Simulation summary

crystal, case, theory, N-N distance in the transition state (breaking bond) [Å], magnitude of the transition state's imaginary frequency (rigid slab) [cm-1], net Bader charge on the adsorbate in the transition state [e], zero-point correction to the forward barrier [eV]
the reaction (CH3)2NNH2* → N(CH3)2* + NH2* on Mo(110), -, rev-vdW-DF2, 1.84, 510, -0.24, -0.11
elementary step N₂H₄* → 2 NH₂* over Rh(111) in the presence of 1.9 coadsorbed acac ligands per nm², "1.57 nm² cell, acac: acetylacetonate", rev-vdW-DF2, 2.34, 167, -0.11, -0.16